Simulation summary

According to PBE+D3(BJ), MoReS3Se (P3m1, #156) has a lattice parameter a of 3.135 Å, a c of 12.35 Å, a ρ_calc of 7.224 g cm⁻³, an average nearest-neighbor distance of 2.418 Å, a shortest Mo–neighbor distance in the first coordination shell of 2.397 Å and a distance from molybdenum to the furthest atom in its first coordination sphere of 2.399 Å.
According to PET-OMat-S (machine-learned potential), ferberite (iron(II) tungstate) (P2/c, #13) (uniaxial strain ∥ [001]: +1.6%) has an E(ε) − E(0) of 1.640 meV atom⁻¹ and a tension-positive uniaxial stress of 2.801 GPa.